DFT results

Hf2Te3Se5 [Pm] / DFT-LDA (remark: doubtful: it includes the strain energy of another functional's geometry) / energy of mixing from HfTe4 and HfSe4 in the P4/mcc structure: 0.113 meV/atom